First-principles data

crystal  space group  case  functional  remark  result  measured
Mg₂BaAs₂O₈  R-3  -  r²SCAN  -  V/N 13.0 Å³ per atom  -
Tl₂MgO₂  R-3m  -  HSE06+D3(BJ)  -  V/N 15.9 Å³ per atom  -
TiZr₃N₄O₂  Cm  -  r2SCANh  -  calculated bandgap energy 2.28 eV  -
MnFe₇  Im-3m  -  r²SCAN  without LO-TO splitting  highest phonon wavenumber at q = 0 (without LO–TO splitting) 312 cm-1  -
ZnAg₂Cl₄  I-42m  -  PET-OMat-S (machine-learned potential)  -  arithmetic mean of the Voigt and Reuss shear moduli 4.04 GPa; E_VRH 11.06 GPa; elastic constant C11 16.75 GPa; elastic constant C12 11.15 GPa; elastic constant C13 13.55 GPa; elastic constant C33 18.06 GPa  -
Mg4InGaP2N8  Pm  -  r²SCAN  without LO-TO splitting  highest phonon wavenumber at q = 0 (without LO–TO splitting) 933 cm-1  -
SnS₂  Pnnm  in the unit cell of PbS₂  r²SCAN  -  calculated Eg (direct) 0.714 eV  unstrained SnS2 (CdI2 type (C6), P-3m1): smallest direct gap 2.88 eV (direct transition, optical absorption)
Ir₅Co₃Nb₄  P2/m  -  LDA  -  net magnetization 0.00 Bohr magnetons per atom  -